Within r²SCAN+rVV10, glassy indium germanium zinc aluminum oxide (Ge/(In+Ge+Zn+Al) = 0.22, Zn/(In+Ge+Zn+Al) = 0.13, Al/(In+Ge+Zn+Al) = 0.12) (remark: a learned potential made the glass; this method failed its lab check; its conductivities tend to be low) is found to have a Allen-Feldman thermal conductivity (100 K) of 0.397 W/(m K), a Allen-Feldman thermal conductivity (150 K) of 0.519 W/(m K), a Allen-Feldman thermal conductivity (200 K) of 0.601 W/(m K), a Allen-Feldman thermal conductivity (250 K) of 0.658 W/(m K), a Allen-Feldman thermal conductivity (400 K) of 0.747 W/(m K) and a Allen-Feldman thermal conductivity (500 K) of 0.774 W/(m K).